Computed values

Formula; Symmetry; Case; Method; Remark; Result
Li7Mn4CoO12; C2; +1% biaxial strain in the (001) plane; DFT-PBEsol; not the ground state; "a 5.072 Å; b lattice parameter 8.507 Å; c-axis lattice parameter 9.528 Å; volumetric mass density 4.238 g/cm³; mean NN distance 1.948 Å; minimum first-shell coordination distance d_min of Li 1.998 Å"
TaNbO5; P21/m; -; DFT-PBE; -; "minimum first-shell coordination distance d_min of Nb 1.881 Å; longest Nb–neighbour distance in the first coordination sphere 2.304 Å"
Mg2AsBr; R3m; P = 4 GPa; PET-OMat-S (machine-learned potential); -; frequency of the lowest Γ-point optical mode (negative values denote imaginary frequencies) 41.22 cm⁻¹
ScGaAlN3; P3m1; -; DFT-PBEsol; -; "frequency of the lowest Γ-point optical mode (negative values denote imaginary frequencies) 134.7 cm⁻¹; direction-averaged optical dielectric constant 8.013"